| compound | case | method | remark | thermodynamically stable charge state across the entire band gap of Ge [e] |
|---|---|---|---|---|
| oxygen vacancy (V_O) in the vicinity of the GeO2/Ge(111) interface | a-GeO2 side, 4.7 Å from interface 1, site with 2 Ge nearest neighbors | HISS | one site in one model; shallow levels aren't counted | 0.00 |